crystal	system	theory	remark	result
Ag_6 cluster on the clean Ti-terminated TiN(111) surface	lowest-energy 2D structure, lying flat	DFT-PBEsol	the slab's magnetism may be an artefact	minimum intra-cluster Ag-Ag bond length 2.89 Å; shortest bond length to surface Ti 2.72 Å; cluster charge by Bader (QTAIM) partitioning -3.24 e; Hirshfeld net spin population N↑ − N↓ of the cluster 0.0 Bohr magnetons; adhesion energy of the cluster to the support, without cluster relaxation energy (positive = attractive) 11.59 eV
H loss from cyclo[CH<sub>2</sub>CH<sub>2</sub>CH<sub>2</sub>CH<sub>2</sub>CH<sub>2</sub>CH<sub>2</sub>CHCH]* to the surface, giving cyclo[CH<sub>2</sub>CH<sub>2</sub>CH<sub>2</sub>CHCH<sub>2</sub>CH<sub>2</sub>CHCH]* + H*, on Ir(211)	-	harmonic transition-state theory on r²SCAN+rVV10//rev-vdW-DF2	the same calculation in rev-vdW-DF2 missed its lab check on barriers	log10 of the forward rate constant in s⁻¹ at 200 °C 8.6; log10 of the forward rate constant in s⁻¹ at 300 °C 9.3; log10 of the forward rate constant in s⁻¹ at 400 °C 9.8; base-10 logarithm of the per-site reverse rate constant in s⁻¹ at 300 °C and unit coverages 4.0; log₁₀ of the surface reaction probability per collision from the gas phase at 300 °C 0.0
ferroelectric orthorhombic HfO<sub>2</sub>	substitutional silver impurity at the hafnium site	r²SCAN with HSE06 band edges	-	zero-phonon line for electron capture in charge state -2 3.06 eV; relaxation energy for electron capture in charge state -2 0.95 eV; mean energy of the phonons coupled to electron capture by a center of charge -2 63 meV; lower bound on the Huang–Rhys factor S for electron capture in charge state -2 15.0; classical NMP barrier (e⁻ capture, initial charge state -2) 1.17 eV; 300 K emission peak width (FWHM) for capture of a CBM electron by the -2 charge state 0.63 eV
*Al(CH₃)₂Cl + *RhCl(PF₃)₂ → *Al(CH₃)₂Cl₂ + *Rh(PF₃)₂ on the mixed Al/Rh-terminated RhAl(110) surface	-	harmonic transition-state theory on r²SCAN+rVV10//rev-vdW-DF2	the same calculation in rev-vdW-DF2 missed its lab check on barriers; only an estimate, as no saddle converged; further bonds break past the saddle	base-10 logarithm of the per-site forward rate constant in s⁻¹ at 200 °C and unit coverages -2.4; base-10 logarithm of the per-site forward rate constant in s⁻¹ at 300 °C and unit coverages 0.3; base-10 logarithm of the per-site forward rate constant in s⁻¹ at 400 °C and unit coverages 2.2; base-10 logarithm of the per-site reverse rate constant in s⁻¹ at 300 °C and unit coverages -4.0
gaseous W(CO)2⁺	quartet, cation of: dicarbonyltungsten	ωB97X-D3(BJ)	a ground state's spin is unsure	zero-point vibrational energy (ZPVE) 0.434 eV; lowest normal-mode frequency (harmonic) 95 cm⁻¹; harmonic wavenumber of the highest-frequency mode 2205 cm⁻¹
one Y atom on free-standing monolayer 1H-MoS2 with a 21.8° tilt boundary of pentagons and heptagons, with S-S bonds	-	r²SCAN+rVV10	not checked against measurements; assumes that the spin changes freely; leaving the opening costs more	penetration barrier through the sheet from the landing site 1.21 eV
gaseous IrOF2	name: difluorooxoiridium	ωB97M-V//ωB97X-D3(BJ)	-	energy change of the cation on relaxation from the neutral geometry -0.39 eV; negative-ion energy change on relaxing from the neutral's geometry -0.95 eV
the product complex of the gas-phase reaction Ru(EtCp)(dmpd) + SiH(NH2)3 → RuH(dmpd) + Si(NH2)3(cyclo[C(CH2CH3)CHCHCHCH])	singlet; second reactant: a molecular model of a hydride on nitride; surface modeled: silicon nitride; dmpd: 2,4-dimethylpentadienyl	ωB97X-D3(BJ)	-	Ru-C bond length (bond that breaks during the reaction) 2.15 Å; Mayer bond order of the reaction's scissile Ru–C bond 1.31; Si-H bond length (bond that breaks during the reaction) 2.68 Å; Mayer bond order of the reaction's scissile Si–H bond 0.03; r_Ru–H (bond formed during the reaction) 1.59 Å; MBO of the Ru–H bond that forms in the reaction 0.78
diamond cubic Si	substitutional manganese impurity, charge 0, spin 3/2, about C3v symmetry, nucleus: Mn with 4 Si at 2.42 to 2.48 Å, part of the defect and with the most spin	hybrid DFT (HSE06)	may be spin-contaminated	net spin within the atom's Voronoi cell 4.173 electrons; PAW-sphere s spin population of the atom 0.042 electrons; d-projected spin magnetization within the atom's PAW sphere 3.912 electrons
t-Hf<sub>0.5</sub>Zr<sub>0.5</sub>O<sub>2</sub>:Sr (P42/nmc) with 6.25% Sr on the cation sublattice and 3.12% charge-compensating V_O on the O sublattice	polar-phase (111) in-plane lattice, ε<sub>∥</sub> = +2%, this phase in its lowest-energy epitaxial orientation, single quasirandom Hf<sub>15</sub>Zr<sub>15</sub>Sr<sub>2</sub>O<sub>62</sub> supercell	DFT-PBEsol	the same calculation in r2SCAN+rVV10 missed its lab check; the tetragonal cell is distorted, and is tetragonal only on average	mean static relative permittivity at constant strain 35.8; static ε<sub>zz</sub> at fixed strain, z along the film normal and the fourfold axis at about 55° to z 26.0; lowest eigenvalue of the clamped static dielectric tensor 23.9; second-largest principal static permittivity at constant strain 27.8; largest principal static dielectric constant at fixed strain 55.7
W(110) (clean surface)	reaction Ru(EtCp)2 → C14H17Ru* + H* (by C-H scission; Ru(EtCp)2 = bis(ethylcyclopentadienyl)ruthenium) at a full inhibitor layer of pyridine (bound by pyridine → C5H4N* + ½ H2; 4.7 per nm²), less one molecule per cell,, simulation cell cross-section 1.48 nm²	optB88-vdW//r²SCAN+rVV10	not checked against measurements; the inhibitors move aside, over an unknown barrier	apparent barrier (transition state vs. separated reactants) 0.29 eV; activation energy E<sub>a</sub> referenced to the adsorbed state 1.46 eV; ΔE<sub>TS</sub> = E<sub>TS</sub>(with inhibitor) − E<sub>TS</sub>(without inhibitor), best site on each surface 3.41 eV; reaction energy before product desorption, relative to the separated reactants -0.45 eV
amorphous InGaZnO<sub>4</sub> cooled from the melt at 3 K/ps	Ga atom (bonded to 4 O; 3.46 Å from the defect) at interstitial H (charge +1; as a hydroxyl; nearest metals In at 2.5 Å, In at 2.7 Å, In at 2.7 Å, Zn at 2.7 Å and Ga at 2.7 Å)	DFT (r2SCAN)	such values missed their lab check; a learned potential made the glass	⁷¹Ga C_Q 9.5 MHz; electric field gradient asymmetry parameter 0.20
*SiHCH₃ → *SiCH₃ + *H on C54-TiSi₂(111) (Si-terminated)	-	RPBE//rev-vdW-DF2	not checked against measurements	reaction energy with each species adsorbed separately 0.08 eV
near-interfacial V_O defect with one N atom added, a-SiO<sub>2</sub> on a-InGaZnO<sub>4</sub>	0.8 Å from interface 1 on the amorphous InGaZnO<sub>4</sub> side	TASK	one site in one model; shallow levels aren't counted; the passivant doesn't stay bonded at the defect; includes a wider rearrangement of the stack; its depth differs with its charge	q(E<sub>F</sub> = E<sub>VBM</sub>), a-InGaZnO<sub>4</sub> 4 e; defect charge state with the Fermi level at the conduction band edge of amorphous InGaZnO<sub>4</sub> -1 e
reaction Rh(acac)2* → Rh(CH3C(O)CHC(CH2)O)(acac)* + H* on Si-terminated MnP-type RhSi(011) (axes b < a < c)	acac: acetylacetonate	rev-vdW-DF2	-	C-H separation at the saddle point for the dissociating bond 1.51 Å; magnitude of the TS imaginary frequency with the slab atoms held fixed 959 cm⁻¹; q<sub>Bader</sub>(ads) at the TS -2.13 e; zero-point energy contribution to the forward activation barrier -0.16 eV
two-atom system of uncharged Ti and Mn in free space	spin treatment: unrestricted, state: lowest found	scalar-relativistic r²SCAN	-	N↑ − N↓ at 0.5 Å separation 3; N↑ − N↓ at 0.6 Å separation 1; N↑ − N↓ at 0.7 Å separation 1; N↑ − N↓ at 0.8 Å separation 1; N↑ − N↓ at 0.9 Å separation 1; N↑ − N↓ at 1 Å separation 1